Calculations on GaSc2N3 (space group C2/c) with PET-OMAD-S+D3(BJ) (machine-learned potential) yield a formation energy of -1.54 eV per atom.

With PBEsol, we obtain for Co2Cu3AgSb2 (space group R3m) a formation energy of 0.20 eV per atom.

With MACE-MPA-0+D3(BJ) (machine-learned potential), we obtain for SnMg2Se3 (space group Immm) a formation energy of -0.98 eV per atom.

With r2SCAN, we obtain for SbBN2 (space group R3m) a formation energy of 0.38 eV per atom.

Calculations on Ni3VSi8 (space group Cmmm) with r2SCAN (remark: doubtful: it includes the strain energy of another functional's geometry) yield a formation energy of -0.21 eV per atom.

With PBE, we obtain for Sn3Co7Au2 (space group P3m1) (remark: doubtful: it includes the strain energy of another functional's geometry) a formation energy of 0.16 eV per atom.

With PBEsol, we obtain for Zn5S3SeTe (space group R3m) a formation energy of -0.65 eV per atom.

Calculations on HgCs2GeBr6 (space group P4/mmm) with PET-MAD-S 1.6 (machine-learned potential) yield a formation energy of -1.33 eV per atom.